First-principles data

Calculations on KYHfTiO₆ (F4̄3m) (in the KLaHfTiO₆ lattice) with r2SCAN meta-GGA yield an average electron effective mass of 0.57 m₀.
Calculations on NbMo₂Se₂Te₄ (P3m1) with BEEF-vdW yield a DOS within ~0.2 eV of EF of 0.573 states/eV per atom.
With HSE06 hybrid DFT, we obtain for MgCd₂Zn₄Te₇ (R3m) a cell volume per atom of 31.4 A^3/atom.
Calculations on carbon bisulfide (Pnma) (at a pressure of 1.5 GPa) with r2SCAN+D3(BJ) yield a theoretical minimum direct energy gap of 2.889 eV.
With DFT (PBEsol), we obtain for zinc-blende tungsten monocarbide a n at 589 nm of 3.587, a n at 193 nm of 1.501 and an optical extinction coefficient at a wavelength of 193 nm of 2.252.
Calculations on Ni3P2 (P-4m2) with r2SCAN+rVV10 yield a cell volume per atom of 11.9 A^3/atom.
Calculations on gallium monoselenide (P6₃/mmc) with DFT-LDA yield a theoretical energy band gap of 0.00 eV. Measurements on GaSe (ε) find a band gap of 2.0 eV (298 K, direct).
Calculations on TaMoCo₂ (P2₁/m) with DFT (PBEsol) yield a formation energy from the elements of -0.09 eV per atom.
With PET-OMat-S (machine-learned potential), we obtain for HfFeNiSi2 (I-4m2) a C44 of 100.5 GPa, a ν_VRH of 0.283, a polycrystalline P-wave velocity of 6.054 km s⁻¹, a transverse elastic wave velocity in the polycrystal of 3.331 km s⁻¹ and an elastic Debye temperature θD of 464.5 K.
With HSE06 hybrid DFT, we obtain for MnCo₄Ni₄ (I4/mmm) a theoretical energy band gap of 0.00 eV.
With mTASK, we obtain for BaSr3SeTe3 (Amm2) (remark: doubtful) an average electron effective mass of 0.38 m₀.
With r2SCAN meta-GGA, we obtain for Co₂NiCuAl₄ (Amm2) a unit-cell parameter a of 4.080 Å, a b-axis length of 5.623 Å, a c-axis lattice parameter of 8.212 Å, a ρ of 6.135 g/cm^3 and an average distance from each atom to its closest neighbor of 2.442 Å.